TiC(001)/P4mm-BaTiO₃(001)/TiC(001) capacitor under short-circuit boundary conditions, 17 cation planes thick, ending in TiO2, rock-salt TiC strained to fit the film, abrupt single-domain model by TASK on r²SCAN+rVV10 geometries (remark: the same calculation in HSE06 missed its lab check; the electrode is strained by up to 8.2%; carriers spilled into the film in r2SCAN+rVV10, so barriers and fields reflect a pinned band edge, not the interface) → electron barrier (interface that the polarization points away from) 0.79 eV, electron barrier (interface that the polarization points toward) -0.11 eV, hole barrier (interface that the polarization points away from) 1.81 eV, hole barrier (interface that the polarization points toward) 2.71 eV
Ta(110) with one in four surface atoms substituted by Mg by RPBE (remark: the added element's arrangement is assumed) → work function 4.15 eV
CF3COOH adsorbed on amorphous SiO2 with 4.1 OH per nm², coverage 0.69 per nm², intact by HSE06-D3//r²SCAN+rVV10 (remark: the same calculation in r2SCAN+rVV10 missed its lab check; one small patch, and a learned potential made the glass; the surface is metastable, as it has a lower form) → adsorption energy (negative if bound) -0.97 eV
La-doped tetragonal (P42/nmc) Hf₀.₅Zr₀.₅O₂ with La on 12.5% of cation sites and compensating vacancies on 3.12% of O sites, Hf₁₄Zr₁₄La₄O₆₂ SQS supercell, one configuration, matched to the polar phase's (001) plane at +2% biaxial strain, own lowest-energy orientation by r²SCAN+rVV10 (remark: the tetragonal cell is distorted, and is tetragonal only on average) → density 7.716 g/cm³, effective polar phonon frequency 228 cm-1